Computed values

compound	case	method	remark	result
OH- and H-covered GaAs(110), each outermost Ga bearing one OH and each outermost As one H	reaction O-H* + InMe3 → O-InMe2* + CH4 (first ligand exchange), cell cross-section 1.35 nm² parallel to the surface	r2SCAN+rVV10	-	change in activation energy on including ZPE, with the adsorbed state as the initial state -0.12 eV; zero-point vibrational contribution to the energy of the activated complex, relative to the separated reactants -0.04 eV; ZPE correction to the adsorption energy of the unreacted adsorbed state 0.09 eV; ΔE_ZPE of the overall reaction, from separated reactants to separated products 0.05 eV
otherwise clean Si0.5Ge0.5(001)-2×1, strained to the lattice of Si (−2.0%)	reaction Al(CH3)2* → AlCH3* + CH3* (decomposition of an adsorbed fragment; the group's CH3 moves to a surface Si atom that is three or more bonds from its site, and its Al atom bonds to a surface Si atom that is two bonds from its site) at the two atoms of one dimer (Si-Al(CH3)2 and Si-CH3), 2.36 nm² cell	r2SCAN+rVV10	one random arrangement of the alloy; the surface rearranged as it relaxed	ΔE_ZPE for the forward barrier, measured from the beginning of the path -0.02 eV
fluorinated monoclinic ZrO2(-111) surface at a F coverage of 18.0 nm⁻²	ligand transfer F* + SOCl2 → Cl* + SOFCl, which hands Cl to a top Zr atom (originally bonded to 5 F and 3 O), simulation cell with a 1.33 nm² cross-section parallel to the surface	r2SCAN+rVV10	the saddle covers only part of the step; the saddle may be that of another motion; the starting site has a lower form; the surface is metastable, as it has a lower form	ZPE(TS) − ZPE(adsorbed state) 0.00 eV; zero-point contribution to the energy of the transition state above the separated reactants 0.03 eV
germanium (100)-(2×1) surface passivated with one OH and one H per dimer, OH groups in a line on one side of the dimer row	reaction O-H* + Si2Cl6 → O-Si(SiCl3)Cl2* + HCl (first ligand exchange; SiCl3 = trichlorosilyl), cell cross-section 1.28 nm² parallel to the surface	r2SCAN+rVV10	-	change in activation energy on including ZPE, with the adsorbed state as the initial state 0.00 eV; zero-point vibrational contribution to the energy of the activated complex, relative to the separated reactants 0.02 eV; ZPE correction to the adsorption energy of the unreacted adsorbed state 0.03 eV; ΔE_ZPE of the overall reaction, from separated reactants to separated products -0.10 eV
pristine Al(111) surface	reaction SiH3* → SiH2* + H* (further dissociation; following SiH4 → SiH3* + H*; the grafted Si is bonded to one Al of the surface), cell cross-section 1.10 nm² parallel to the surface	r2SCAN+rVV10	-	ZPVE correction to the activation barrier -0.06 eV
amorphous InGaZnO4 with a surface OH density of 6.9 nm⁻²	reaction O-H* + GaEt3 → O-GaEt2* + C2H6 (first ligand exchange), calculated in a cell of 1.16 square nanometers	r2SCAN+rVV10	one patch of a glass that a learned potential made	change in zero-point energy from the adsorbed initial state to the transition state -0.11 eV; zero-point correction to E_TS − E(separated reactants) -0.10 eV; ZPE correction to the pre-reaction adsorption energy 0.00 eV; zero-point contribution to the reaction energy, with reactants and products each at infinite separation 0.03 eV
5-fold site on the ScF3(100) surface	ligand transfer F* + Ga(CH3)3 → CH3* + GaF(CH3)2, which hands CH3 to a top Sc atom (originally bonded to 5 F), simulation cell with a 1.62 nm² cross-section parallel to the surface	r2SCAN+rVV10	-	ZPE(TS) − ZPE(adsorbed state) -0.05 eV; zero-point contribution to the energy of the transition state above the separated reactants -0.02 eV; ZPE correction to the adsorption energy before reaction 0.03 eV; zero-point contribution to the reaction energy with reactants and products both at infinite separation -0.04 eV
OH-terminated α-cristobalite SiO2(101), 4.9 single SiOH/nm²	reaction O-SbCl2* + H2S → O-SbCl(SH)* + HCl (co-reactant's ligand exchange; following O-H* + SbCl3 → O-SbCl2* + HCl; the grafted Sb is bonded to one O of the surface), cell cross-section 1.63 nm² parallel to the surface	r2SCAN+rVV10	-	change in activation energy on including ZPE, with the adsorbed state as the initial state -0.03 eV; zero-point vibrational contribution to the energy of the activated complex, relative to the separated reactants 0.03 eV; ZPE correction to the adsorption energy of the unreacted adsorbed state 0.06 eV; ΔE_ZPE of the overall reaction, from separated reactants to separated products 0.00 eV
otherwise clean AlN(10-10)	reaction GaCl2* → GaCl* + Cl* (decomposition of an adsorbed fragment; the group's Cl moves to a surface Al atom that is three or more bonds from its site, and its Ga atom bonds to a surface N atom that is two bonds from its site) at two bonded surface atoms (Al-H and N-GaCl2), 1.23 nm² cell	r2SCAN+rVV10	the surface rearranged as it relaxed	zero-point correction to the activation barrier (from the start of the path) -0.02 eV
hydroxylated α-Al2O3 (0001) with a bridging OH density of 15.3 nm⁻²	reaction O-H* + Pt(MeCp)Me3 → O-Pt(MeCp)Me2* + CH4 (first ligand exchange), calculated in a cell of 1.37 square nanometers	r2SCAN+rVV10	-	change in zero-point energy from the adsorbed initial state to the transition state -0.14 eV; zero-point correction to E_TS − E(separated reactants) -0.14 eV; ZPE correction to the pre-reaction adsorption energy 0.00 eV; zero-point contribution to the reaction energy, with reactants and products each at infinite separation -0.10 eV
pristine Co(0001) surface	reaction TiCl3* → TiCl2* + Cl* (further dissociation; following TiCl4 → TiCl3* + Cl*; the grafted Ti is bonded to seven Co of the surface), cell cross-section 0.84 nm² parallel to the surface	r2SCAN+rVV10	-	ZPVE correction to the activation barrier -0.02 eV; change in zero-point energy on reaction 0.00 eV
otherwise clean A-face InP(111) in the 2×2 reconstruction	reaction Cl* + H* → HCl(g) (recombinative desorption) at two bonded surface atoms (In-Cl and P-H), cell cross-section 1.80 nm² parallel to the surface	r2SCAN+rVV10	-	ZPVE correction to the activation barrier -0.11 eV; ΔE_ZPE of the reaction, with the products at infinite separation -0.06 eV
β-Si3N4(0001) substrate with reactive-site densities of 6.0 NH2/nm² and 6.0 NH/nm²	reaction N-ZrCl3* + NH3 + NH3 → N-ZrCl2(NH2)* + NH3·HCl (co-reactant's ligand exchange; following N-H* + ZrCl4 → N-ZrCl3* + HCl; the grafted Zr is bonded to one N and three NH2 of the surface), cell cross-section 1.50 nm² parallel to the surface	r2SCAN+rVV10	-	change in activation energy on including ZPE, with the adsorbed state as the initial state 0.07 eV; zero-point vibrational contribution to the energy of the activated complex, relative to the separated reactants 0.20 eV; zero-point correction to the co-adsorption energy of both molecules before reaction 0.13 eV
Ti(0001) with its terrace covered by 3.4 I per nm²	etch step *TiI + *I → TiI2(g) (the Ti is an adatom, and takes I from the terrace), simulation cell with a 1.19 nm² cross-section parallel to the surface	r2SCAN+rVV10	r2SCAN+rVV10's magnetism here may be an artefact; the saddle may be that of another motion	zero-point vibrational energy correction to the activation barrier 0.01 eV
clean Ge(001) 2×1	reaction SiHCl3(g) → SiCl3* + H* (dissociative adsorption; SiCl3 goes to the Sn atom and H to the Ge atom) at the two atoms of one dimer (bare Ge and bare Sn), cell cross-section 2.56 nm² parallel to the surface	r2SCAN+rVV10	-	change in activation energy on including ZPE, with the adsorbed state as the initial state -0.08 eV; zero-point vibrational contribution to the energy of the activated complex, relative to the separated reactants -0.07 eV; ZPE correction to the adsorption energy of the unreacted adsorbed state 0.01 eV; change in the product's energy relative to the separated reactants on including ZPE -0.01 eV
otherwise H-covered diamond(110)	reaction BH2* → BH* + H* (decomposition of an adsorbed fragment; the group's H moves to a surface C atom that is bonded to its site) at two bonded surface atoms (C-BH2 and bare C), calculated in a cell of 1.07 square nanometers	r2SCAN+rVV10	other bonds change too; the surface rearranged as it relaxed	ZPVE correction to the barrier -0.07 eV; zero-point correction to the reaction energy 0.06 eV
clean mixed-dimer 2×4 reconstruction of GaP(001)	reaction AsH2C(CH3)3(g) → AsHC(CH3)3* + H* (dissociative adsorption; AsHC(CH3)3 goes to the Ga atom and H to the P atom) at the two atoms of one dimer (bare Ga and bare P), calculated in a cell of 2.36 square nanometers	r2SCAN+rVV10	-	change in zero-point energy from the adsorbed initial state to the transition state -0.10 eV; zero-point correction to E_TS − E(separated reactants) -0.08 eV; ZPE correction to the pre-reaction adsorption energy 0.02 eV; ZPE correction to ΔE_r, separated reactants → product 0.01 eV
clean GaAs (110)	reaction PH3(g) → PH2* + H* (dissociative adsorption; PH2 goes to the In atom and H to the As atom) at two bonded surface atoms (bare In and bare As), cell cross-section 1.35 nm² parallel to the surface	r2SCAN+rVV10	the adsorbed state is at another site	change in activation energy on including ZPE, with the adsorbed state as the initial state -0.12 eV; ZPE correction to the adsorption energy of the unreacted adsorbed state 0.07 eV
slab of Si(110) whose top-layer atoms are each capped with one H	etch step H2O2(g) → H2O (near the surface, with no covalent bond to it) + O (on the site's own Si and its neighbour Si), with the surface's Si-Si (the named bond) parted (the first reaction of H2O2 near the Si-Si chain bond of (*Si)(*SiH)2Si(OH)), computational cell spanning 1.25 nm² in the surface plane	r2SCAN+rVV10	a structure isn't fully relaxed	ΔE_ZPE, adsorbed reactant to TS -0.06 eV; zero-point energy difference, transition state minus isolated reactants -0.01 eV
hydroxylated anatase TiO2(001), OH_t density = 4.7 nm⁻² (t = terminal)	reaction O-Ti(C5Me5)(OMe)2* + H2O → O-Ti(C5Me5)(OH)(OMe)* + MeOH (co-reactant's ligand exchange; following O-H* + Ti(C5Me5)(OMe)3 → O-Ti(C5Me5)(OMe)2* + MeOH; the grafted Ti is bonded to one O of the surface), cell cross-section 1.28 nm² parallel to the surface	r2SCAN+rVV10	-	change in activation energy on including ZPE, with the adsorbed state as the initial state 0.01 eV; zero-point vibrational contribution to the energy of the activated complex, relative to the separated reactants 0.12 eV; ZPE correction to the adsorption energy of the unreacted adsorbed state 0.11 eV; ΔE_ZPE of the overall reaction, from separated reactants to separated products 0.06 eV
hydroxylated cubic bixbyite In2O3(111) with 3.4 bridging OH groups per nm²	reaction O-H* + Zr(NMe2)4 → O-Zr(NMe2)3* + HNMe2 (first ligand exchange), cell cross-section 1.78 nm² parallel to the surface	r2SCAN+rVV10	-	change in activation energy on including ZPE, with the adsorbed state as the initial state -0.08 eV; zero-point vibrational contribution to the energy of the activated complex, relative to the separated reactants -0.06 eV; ZPE correction to the adsorption energy of the unreacted adsorbed state 0.03 eV; ΔE_ZPE of the overall reaction, from separated reactants to separated products 0.06 eV
otherwise H-covered 3C-SiC(001)-2×1	reaction H(g) + SiH2Cl* → SiH2* + HCl(g) (abstraction by a radical) at a surface Si atom, adjacent Si-H group, surface supercell of 1.52 nm²	r2SCAN+rVV10	-	change in activation energy on including ZPE, with the adsorbed state as the initial state -0.01 eV; zero-point vibrational contribution to the energy of the activated complex, relative to the separated reactants 0.02 eV; ZPE correction to the adsorption energy of the unreacted adsorbed state 0.03 eV; ΔE_ZPE of the overall reaction, from separated reactants to separated products 0.09 eV
otherwise clean GaN(10-10)	reaction H* + H* → H2(g) (recombinative desorption) at two top atoms that face each other across a trough (Ga-H and N-H), 1.32 nm² cell	r2SCAN+rVV10	-	ZPVE correction to the activation barrier -0.12 eV; ΔE_ZPE of the reaction, with the products at infinite separation -0.23 eV
H-covered InN(000-1) surface	reaction Mg(C5H5)2(g) + H* → MgC5H5* + C5H6(g) (exchange with a surface group; the molecule's C atom bonds to the surface group's H atom, and the rest of the molecule stays on the surface) at a surface N atom, 0.75 ML H coverage, 1.30 nm² surface cell	r2SCAN+rVV10	the saddle may be that of another motion	change in activation energy on including ZPE, with the adsorbed state as the initial state -0.04 eV; zero-point vibrational contribution to the energy of the activated complex, relative to the separated reactants -0.05 eV
bare W(110)	reaction WF4* → WF3* + F* (further dissociation; following WF6 → WF5* + F* and then WF5* → WF4* + F*; the grafted W is bonded to four W of the surface), 1.13 nm² cell	r2SCAN+rVV10	-	ZPVE correction to the activation barrier -0.02 eV; change in zero-point energy on reaction -0.01 eV
unmodified (-111) face of monoclinic-phase HfO2	ligand transfer O* + SiF4 → O-SiF3* + F*, which hands F to a top Hf atom (originally bonded to 6 O), simulation cell with a 1.31 nm² cross-section parallel to the surface	r2SCAN+rVV10	the saddle covers only a later part of the step	ZPE(TS) − ZPE(adsorbed state) -0.02 eV; zero-point contribution to the energy of the transition state above the separated reactants 0.03 eV
bare InAs(001)-β2(2×4)	reaction Al(CH3)3(g) → Al(CH3)2* + CH3* (dissociative adsorption) at the two atoms of one dimer (bare As and bare As), first-layer dimer, supercell area 2.96 nm²	r2SCAN+rVV10	-	change in activation energy on including ZPE, with the adsorbed state as the initial state -0.01 eV; zero-point vibrational contribution to the energy of the activated complex, relative to the separated reactants 0.04 eV; ZPE correction to the adsorption energy of the unreacted adsorbed state 0.05 eV; change in the product's energy relative to the separated reactants on including ZPE 0.08 eV
(110)-oriented GaSb with a clean surface	etch step (*Sb)2(*SbH)GaBr → the surface without it + GaBr(g) (GaBr leaving; once the site has reacted with 1 HBr), simulation cell with a 1.58 nm² cross-section parallel to the surface	r2SCAN+rVV10	it's only for a move to another site; the saddle may be that of another motion	zero-point vibrational energy correction to the activation barrier -0.04 eV
wurtzite-phase ZnO(0001) ALD starting surface with 5.6 bridging hydroxyls (OH) per nm²	reaction OH* + MeOH → OMe* + H2O (surface group's replacement), cell cross-section 1.08 nm² parallel to the surface	r2SCAN+rVV10	the polar slab has an unscreened field; the saddle may be that of another motion	change in activation energy on including ZPE, with the adsorbed state as the initial state -0.03 eV; zero-point vibrational contribution to the energy of the activated complex, relative to the separated reactants -0.03 eV